The (11-20) surface of NiCoMoSi3 in R3m (film 3.8 angstroms in thickness) was studied in PBEsol, where its electronic density of states near the Fermi level (within about 0.2 eV) equals 0.989 states/eV per atom.

The (001) surface of VTa2C3 in Immm (film 13.7 angstroms in thickness) was studied in PBE, where its electronic density of states near the Fermi level (within about 0.2 eV) equals 0.584 states/eV per atom.

The (10-10) surface of hcp Tc (film 4.7 angstroms in thickness) was studied in PBEsol, where its electronic density of states near the Fermi level (within about 0.2 eV) equals 1.164 states/eV per atom.

Al3CuPt in P3m1 was studied in PBEsol, where its electronic density of states near the Fermi level (within about 0.2 eV) equals 0.205 states/eV per atom.

The (100) surface of FeLaGe3 in I4mm (film 6.5 angstroms in thickness) was studied in PBEsol, where its electronic density of states near the Fermi level (within about 0.2 eV) equals 0.800 states/eV per atom, its spin polarisation of the electronic states near the Fermi level equals -51.08 % and its maximum spin magnetic moment on a single atom equals 1.953 Bohr magnetons.

Within PBE, the (10-10) surface of Ti2CN in P-3m1 (film 5.2 angstroms in thickness) is found to have an electronic density of states near the Fermi level (within about 0.2 eV) of 0.769 states/eV per atom.

Within WC, the (001) surface of Ni4ZrAs2 in P4_2/mnm (film 3.7 angstroms in thickness) is found to have an electronic density of states near the Fermi level (within about 0.2 eV) of 0.997 states/eV per atom.

Within PBE, the (110) surface of fluorite-type CuAl2 (film 12.3 angstroms in thickness) is found to have an electronic density of states near the Fermi level (within about 0.2 eV) of 0.400 states/eV per atom.

Within PBEsol, the (111) surface of Cu3Au-type Au3Pd (film 4.7 angstroms in thickness) (remark: doubtful) is found to have an electronic density of states near the Fermi level (within about 0.2 eV) of 0.592 states/eV per atom.

The (010) surface of Ta2AsP in Imm2 (film 10.1 angstroms in thickness) was studied in LDA, where its electronic density of states near the Fermi level (within about 0.2 eV) equals 0.482 states/eV per atom.

Within PBE, PtAs2 in P-3m1 is found to have an electronic density of states near the Fermi level (within about 0.2 eV) of 0.460 states/eV per atom and an avg. Fermi velocity v_F of 10.12 10⁵ m/s.

Within PW91, the (100) surface of CuCo2 in I4/mmm (film 6.4 angstroms in thickness) is found to have an electronic density of states near the Fermi level (within about 0.2 eV) of 0.903 states/eV per atom, a spin polarisation of the electronic states near the Fermi level of -64.30 % and a maximum spin magnetic moment on a single atom of 1.833 Bohr magnetons.

Within PBEsol, the (11-20) surface of NbGeCSi in P3m1 (7.3 Å film) (remark: doubtful) is found to have an electronic density of states near the Fermi level (within about 0.2 eV) of 0.349 states/eV per atom.

Within PBEsol+SOC, the (110) surface of rock-salt CdO (film 8.3 angstroms in thickness) is found to have an electronic density of states near the Fermi level (within about 0.2 eV) of 0.222 states/eV per atom.

The (001) surface of InTa4Te4Se4 in F-43m (film 16.5 angstroms in thickness) was studied in r2SCAN, where its electronic density of states near the Fermi level (within about 0.2 eV) equals 0.415 states/eV per atom.

Within PW91, the (010) surface of NbTiSi4 in P2_1/m (film 7.1 angstroms in thickness) is found to have an electronic density of states near the Fermi level (within about 0.2 eV) of 0.421 states/eV per atom.